DFT results

When monoclinic Ag2Co2TeO6 (C2/m) is calculated with PBEsol+DMFT, the largest lasting moment of a d shell in the paramagnet is 2.872 μB and the largest instantaneous moment of a d shell is 2.897 μB.
We ran PBEsol+DMFT on tetragonal Y2MnNi4As3 (P-4m2) (in the unit cell of Y2MnNi4P3) and found that its largest lasting moment of a d shell in the paramagnet is 3.194 μB and its largest instantaneous moment of a d shell is 3.412 μB.